Computed values

At the r²SCAN+rVV10 level, a shorted capacitor of tetragonal (P4mm) PbTiO3 (001) on SrO-ended SrRuO3(001) and under Au(001) (17 cation planes thick, ending in TiO2, cubic perovskite SrRuO3 and fcc Au strained to fit the film, abrupt single-domain model, polarized away from the top interface, at the interface that the polarization points away from) (remark: not checked against measurements; the top electrode is strained by up to 5.7%) shows a distance from the film's outermost cations to the electrode's first plane of 2.58 Å, a buckling of the electrode's first plane of 0.00 Å, a Bader charge of the nearer half of the electrode of 1.42 e/nm², a mean Bader charge of the film's outermost O of -1.16 e and a greatest height of the film's O beyond its outermost cations of 0.25 Å.